Computed values

At the optB88-vdW//rev-vdW-DF2 level, the elementary step CF3C(O)O* + * → CF2C(O)O* + F* on Ir(100) (remark: not checked against measurements) shows a reaction energy (each species adsorbed separately) of -0.02 eV.